DFT results

r²SCAN gives Sr$_{2}$RhInN (space group P4/mmm) a unscreened plasma energy of free electrons of 5.00 eV, a least unscreened plasma energy over polarisations of 4.33 eV, a lowest plasmon of 11.24 eV, a plasmonic quality −ε1/ε2 at 633 nm of 1.1, a sunlight absorbed by an opaque piece of 37 % and a daylight through a 10 nm film of 46 %.
r²SCAN predicts that Ta$_{2}$Ru$_{3}$Pt$_{3}$ (space group Pmmm) has a unscreened plasma energy of free electrons of 4.89 eV, a least unscreened plasma energy over polarisations of 3.90 eV, a lowest plasmon of 13.79 eV, a sunlight absorbed by an opaque piece of 40 %, a daylight through a 10 nm film of 9 % and a width of hyperbolic range of 0.00 eV.
r²SCAN gives Ti$_{2}$Pd$_{2}$Au (space group Cmcm) a unscreened plasma energy of free electrons of 2.89 eV, a least unscreened plasma energy over polarisations of 2.68 eV, a lowest plasmon of 11.51 eV, a sunlight absorbed by an opaque piece of 48 %, a daylight through a 10 nm film of 23 % and a width of hyperbolic range of 0.00 eV.
r²SCAN predicts that Rh$_{4}$Si$_{3}$As (space group Pm) has a unscreened plasma energy of free electrons of 3.41 eV, a least unscreened plasma energy over polarisations of 1.66 eV, a lowest plasmon of 20.95 eV, a sunlight absorbed by an opaque piece of 54 %, a daylight through a 10 nm film of 22 % and a width of hyperbolic range of 0.48 eV.
r²SCAN predicts that BaCa$_{3}$Pd (space group Pm-3m) has a unscreened plasma energy of free electrons of 2.79 eV, a lowest plasmon of 4.43 eV, a width of clear window above plasmon of 0.00 eV, a plasmonic quality −ε1/ε2 at 633 nm of 0.63, a sunlight absorbed by an opaque piece of 44 % and a daylight through a 10 nm film of 49 %.
r²SCAN predicts that La3Ni4Sn2 (space group C2/m) has a unscreened plasma energy of free electrons of 2.56 eV, a least unscreened plasma energy over polarisations of 1.90 eV, a lowest plasmon of 12.47 eV, a plasmonic quality −ε1/ε2 at 633 nm of 0.00, a sunlight absorbed by an opaque piece of 45 % and a daylight through a 10 nm film of 26 %.
r²SCAN gives Mg$_{3}$InN (space group Pm-3m) a unscreened plasma energy of free electrons of 5.02 eV, a lowest plasmon of 12.04 eV, a plasmonic quality −ε1/ε2 at 633 nm of 1.1, a sunlight absorbed by an opaque piece of 38 %, a daylight through a 10 nm film of 47 % and a mean interband ε2 from 800 to 2500 nm of 28.
r²SCAN predicts that Sc$_{3}$Pd$_{2}$PtGa$_{3}$ (space group P-62m) has a unscreened plasma energy of free electrons of 3.72 eV, a least unscreened plasma energy over polarisations of 3.15 eV, a lowest plasmon of 12.33 eV, a sunlight absorbed by an opaque piece of 45 %, a daylight through a 10 nm film of 20 % and a width of hyperbolic range of 0.00 eV.
r²SCAN predicts that CaLaMg4Ir2 (space group Amm2) has a unscreened plasma energy of free electrons of 3.44 eV, a least unscreened plasma energy over polarisations of 2.62 eV, a lowest plasmon of 10.55 eV, a plasmonic quality −ε1/ε2 at 633 nm of 0.15, a sunlight absorbed by an opaque piece of 42 % and a daylight through a 10 nm film of 31 %.
r²SCAN predicts that La$_{4}$RuPd$_{2}$ (space group C2/m) has a unscreened plasma energy of free electrons of 3.03 eV, a least unscreened plasma energy over polarisations of 2.79 eV, a lowest plasmon of 10.26 eV, a plasmonic quality −ε1/ε2 at 633 nm of 0.10, a sunlight absorbed by an opaque piece of 43 % and a daylight through a 10 nm film of 27 %.
r²SCAN gives La$_{4}$Ni$_{5}$Cu$_{2}$ (space group P2/m) a unscreened plasma energy of free electrons of 2.76 eV, a least unscreened plasma energy over polarisations of 2.38 eV, a lowest plasmon of 11.27 eV, a sunlight absorbed by an opaque piece of 44 %, a daylight through a 10 nm film of 22 % and a width of hyperbolic range of 0.00 eV.
r²SCAN predicts that Ca$_{2}$IrCu$_{2}$ (space group C2/c) has a unscreened plasma energy of free electrons of 3.28 eV, a least unscreened plasma energy over polarisations of 2.87 eV, a lowest plasmon of 7.76 eV, a plasmonic quality −ε1/ε2 at 633 nm of 0.04, a sunlight absorbed by an opaque piece of 44 % and a daylight through a 10 nm film of 27 %.
r²SCAN gives La$_{6}$Mg$_{2}$CoRu (space group Fm-3m) a unscreened plasma energy of free electrons of 3.66 eV, a lowest plasmon of 10.12 eV, a plasmonic quality −ε1/ε2 at 633 nm of 0.40, a sunlight absorbed by an opaque piece of 38 %, a daylight through a 10 nm film of 34 % and a mean interband ε2 from 800 to 2500 nm of 38.
r²SCAN predicts that Ca5YAu6 (space group Immm) has a unscreened plasma energy of free electrons of 5.49 eV, a least unscreened plasma energy over polarisations of 4.87 eV, a lowest plasmon of 10.96 eV, a plasmonic quality −ε1/ε2 at 633 nm of 1.6, a sunlight absorbed by an opaque piece of 30 % and a daylight through a 10 nm film of 62 %.
r²SCAN gives BaPdAuAl$_{2}$ (space group P4/nmm) a unscreened plasma energy of free electrons of 4.42 eV, a least unscreened plasma energy over polarisations of 3.15 eV, a lowest plasmon of 11.34 eV, a plasmonic quality −ε1/ε2 at 633 nm of 0.82, a sunlight absorbed by an opaque piece of 34 % and a daylight through a 10 nm film of 33 %.
r²SCAN gives TiMnAs$_{2}$ (space group P-3m1) a unscreened plasma energy of free electrons of 4.28 eV, a lowest plasmon of 19.09 eV, a sunlight absorbed by an opaque piece of 48 %, a daylight through a 10 nm film of 28 %, a width of hyperbolic range of 0.00 eV and a mean interband ε2 from 800 to 2500 nm of 20.